an extra In atom in amorphous Ni60Nb40 (relaxed from the largest voids, mean over sites) was studied in r²SCAN (remark: not checked against measurements; a learned potential made the glass), where its formation energy in the In-rich limit (bulk In reference) equals 1.10 eV and its E_sol at the TS of the minimum-barrier hop (vs. bulk In) equals 2.56 eV.
Within optB86b-vdW on r²SCAN geometries, substitutional Re on the Si site in molybdenum disilicide (I4/mmm) (remark: not checked against measurements; may not be converged with the cell's size) is found to have a Re impurity formation energy, referenced to bulk Re and bulk Si of 3.97 eV.